Calculated properties

At the HSE06-D3(BJ)//r2SCAN+rVV10 level, the reaction WF6 → WF5* + F* (opening one of the surface's Si-O bonds) on methylated amorphous SiO2 (a model of SiOCH), with 2.8 Si-CH3 and 1.4 OH per nm² (1.45 nm² cell) (remark: not checked against measurements; one patch of a glass that a learned potential made; the slab may have a lower form) shows a reaction energy (from the separated reactants to the adsorbed products) of 0.11 eV.
According to rev-vdW-DF2 on r2SCAN+rVV10 geometries, the reaction Si-H + H2 → Si-H + H2 of one molecule with one Si-H bond in hydrogenated amorphous silicon carbide (SiC:H) with 42% H (modelled as Si40C44H60) (at one 1.47 Å bond picked for a low transition state, with the attacked Si bonded to 1 H and 3 C, and the leaving H to 1 Si) (remark: the same calculation in r2SCAN+rVV10 missed its lab check on reaction energies; the glass is a bond-switching model; an exchange, so it measures only a rearrangement of the glass) has a reaction energy (from the free gas and the empty glass, with the by-product removed to the gas, negative if favourable) of 0.00 eV.
At the rev-vdW-DF2 level, the elementary step NH3* + O* → NH2* + OH* on Mo(110) (remark: not checked against measurements) shows a reaction energy (each species adsorbed separately) of 0.29 eV.
According to optB88-vdW//rev-vdW-DF2, the reaction Ru(cyclo[CH2CHCHCHCHCH])(cymene)* → Ru(cymene)* + cyclo[CH2CHCHCHCHCH]* on Ru(10-11) (cymene: p-cymene) (remark: this method puts whole depositions too far uphill) has a reaction energy (each species adsorbed separately) of -0.76 eV.
At the RPBE//rev-vdW-DF2 level, cyclo[CCH2CH2CH(O)CHCH2CH2CH]* + * → cyclo[CCH(O)CH2CH2CCHCH2CH2]* + H* over Rh(111) (remark: not checked against measurements) shows a reaction energy (each species adsorbed separately) of -0.31 eV.
According to r2SCAN+rVV10//rev-vdW-DF2, scission of AlH2F* into AlHF* and H* on γ-TiAl(110) terminated by Al (remark: this method puts whole depositions too far uphill; a bond is so stretched that an adsorbate may be little more than its pieces; the slab's lower magnetic state isn't used) has a reaction energy (each species adsorbed separately) of -0.40 eV.
At the rev-vdW-DF2 level, the elementary step SiI3N(CH3)2* + * → N(CH3)2* + SiI3* on Si-terminated TaSi2(10-12) (remark: not checked against measurements) shows a reaction energy (each species adsorbed separately) of -1.34 eV.
According to rev-vdW-DF2//r2SCAN+rVV10, the reaction Mo(cht)(CO)3 → Mo(cht)(CO)2* + CO* (Mo(cht)(CO)3 = tricarbonyl(cycloheptatriene)molybdenum) at a full inhibitor layer of acetylacetone (enol) (bound by Hacac → C5H7O2* + ½ H2; 2.7 per nm²) on clean (110) facet of W (surface cell area 1.48 nm²) (remark: not checked against measurements; other bonds change too) has a reaction energy (from the separated reactants to the adsorbed products) of -0.35 eV.
At the r2SCAN+rVV10//rev-vdW-DF2 level, HCl* dissociation to Cl* and H* on Ru/Si-terminated RuSi(110) (CsCl structure) (remark: not checked against measurements) shows a reaction energy (each species adsorbed separately) of -0.75 eV.
At the r2SCAN+rVV10//rev-vdW-DF2 level, the decomposition of Ta(N(CH3)2)5* to Ta(N(CH3)2)4* and N(CH3)2* on the aluminum-terminated (110) surface of Al3Ta (remark: this method puts whole depositions too far uphill) shows a reaction energy (each species adsorbed separately) of -2.08 eV.
At the rev-vdW-DF2 level, AlH2(CH2CHCH2)* → AlH(CH2CHCH2)* + H* on Al/Rh-terminated RhAl(110) (remark: this method puts whole depositions too far uphill) shows a reaction energy (each species adsorbed separately) of -0.14 eV.
At the optB88-vdW//r2SCAN+rVV10 level, the reaction Hf(NEtMe)4 → C12H31HfN4* + H* (by C-H scission; Hf(NEtMe)4 = tetrakis(ethylmethylamido)hafnium) at a full inhibitor layer of ethanol (bound by EtOH → C2H5O* + ½ H2; 4.7 per nm²) on clean (111) facet of Cu (surface cell area 1.48 nm²) (remark: not checked against measurements; the inhibitors move aside, over an unknown barrier) shows a reaction energy (from the separated reactants to the adsorbed products) of 0.37 eV.
At the rev-vdW-DF2//r2SCAN+rVV10 level, the reaction N-H* + HfCl4 → N-HfCl3* + HCl at a full inhibitor layer of pivalic acid (bound by tBuCOOH + NH2* → C5H9O2* + NH3; 3.4 per nm²), less one molecule per cell, on amorphous Si3N4 with 4.3 NH2 and 4.3 NH per 100 Å² of surface (surface cell area 1.16 nm²) (remark: not checked against measurements; its edge-sharing tetrahedra may be unusually reactive; one patch of a glass that a learned potential made; the slab has a lower form) shows a reaction energy (from the separated reactants to the separated products) of 0.64 eV.
At the optB88-vdW//rev-vdW-DF2 level, the reaction Ir(cod)(Cp)* → Ir(cyclo[CCH2CH2CHCHCH2CH2CH])(Cp)* + H* on Ir(211) (cod: 1,5-cyclooctadiene) (remark: this method puts whole depositions too far uphill) shows a reaction energy (each species adsorbed separately) of -2.94 eV.
According to rev-vdW-DF2, N(CH3)2 ligand loss from adsorbed Al(N(CH3)2)(acac) giving surface-bound Al(acac) and N(CH3)2 species on Al3Sc(111) (Al/Sc-terminated) (acac: acetylacetonate) (remark: this method puts whole depositions too far uphill) has a reaction energy (each species adsorbed separately) of 0.56 eV.
According to optB88-vdW//rev-vdW-DF2, the reaction Co(iPr-amd)2* + H* → Co(iPr-amd)* + HiPr-amd* on Co/Si-terminated CoSi(100) (HiPr-amd: N,N'-diisopropylacetamidine, iPr-amd: N,N'-diisopropylacetamidinate) (remark: this method puts whole depositions too far uphill; close to its periodic image, so may depend on the cell's size) has a reaction energy (each species adsorbed separately) of -0.40 eV.
At the rev-vdW-DF2 level, splitting of Co(CH2CHCH2)(CO)2* into Co(CH2CHCH2)(CO)* + CO* on the mixed aluminum/cobalt-terminated CoAl(110) surface (remark: this method puts whole depositions too far uphill) shows a reaction energy (each species adsorbed separately) of -0.25 eV.
At the RPBE//rev-vdW-DF2 level, CH3CCHCCH2* → CH3CCHCCH* + H* on Ni/Si-terminated NiSi(111) (remark: not checked against measurements) shows a reaction energy (each species adsorbed separately) of -0.09 eV.
According to optB88-vdW//rev-vdW-DF2, the reaction Ta(NH3)Cl* → Ta(NH2)Cl* + H* on N-terminated ε-TaN(10-11) (remark: this method puts whole depositions too far uphill) has a reaction energy (each species adsorbed separately) of -1.57 eV.